DFT results

According to r2SCAN, a neutral gallium-on-phosphorus antisite defect (Ga$_{\mathrm{P}}$) (site 4 of 7) in Ga$_{5}$Al$_{2}$P$_{7}$ (space group #8) (42-atom cell) (remark: doubtful: the moment doesn't fit the electron count, so bands are partly filled on this k-mesh) has a net spin moment of the cell of 1.186 μB and a largest spin moment on one atom of 0.166 μB.

At the r2SCAN level, a neutral sodium-on-aluminum antisite defect (Na$_{\mathrm{Al}}$) in Cs$_{2}$NaAlF$_{6}$ (space group #225) (40-atom cell) shows a net spin moment of the cell of 2 μB and a largest spin moment on one atom of 0.226 μB.